{"compound": "B₃N₂P", "space_group": "I4̄m2", "method": "GLLB-SC", "computed electronic band gap [eV]": 1.9}
{"compound": "Ga₃NP₂", "space_group": "Imm2", "system": "(001)-plane biaxial strain: +1.6%", "method": "PBEsol", "strain energy [meV atom⁻¹]": 4.034, "average in-plane stress (tensile positive) [GPa]": 2.400}
{"compound": "Al₂In₂PSb₃", "space_group": "R3m", "method": "r²SCAN", "formation energy per atom [eV/atom]": -0.3}
{"compound": "Pt4Se3S5", "space_group": "P3m1", "method": "LDA", "remark": "doubtful: it includes the strain energy of another functional's geometry", "formation energy per atom [eV/atom]": -0.5}
{"compound": "Al₆PtSi₂", "space_group": "P6̄2m", "method": "MACE-MPA-0 (machine-learned potential)", "formation energy per atom [eV/atom]": -0.2}
{"compound": "AlIn₃Sb₂As₂", "space_group": "C2", "system": "2 GPa", "method": "DD-r2SCANH+SOC", "computed electronic band gap [eV]": 0.9}
{"compound": "YSm₂Mg", "space_group": "P4mm", "method": "PBEsol", "net magnetization [Bohr magnetons per atom]": 3.3}
{"compound": "PtS (platinous sulfide)", "space_group": "P4₂/mmc", "method": "r²SCAN", "remark": "without LO-TO splitting", "maximum zone-center phonon frequency (no LO-TO splitting) [cm^-1]": 473}